* Si: the Si(001) surface with 1 Cl, 1 Ge and 3 H added, structure 446ae9: PBEsol energy relative to the starting structure 0.47 eV